1. ZnCdW2O8 [P2], +1.6% uniaxial strain along [100]: PBE volume 12 Å³/atom